At the WC level, a neutral Ge interstitial in hexagonal-diamond Ge (P63/mmc) (48-atom cell, from the pure elements) (remark: doubtful: it includes the strain energy of another functional's geometry) shows a formation energy of 2.8 eV.
According to r²SCAN+D3(BJ), a neutral arsenic antisite on the gallium site (As(Ga)) (site 2 of 2) in ordered In0.4Ga0.4Al0.2As (R3m, No. 160) (relative to the pure elements, supercell of 40 atoms) (remark: doubtful: it includes the strain energy of another functional's geometry) has a formation energy of 2.2 eV.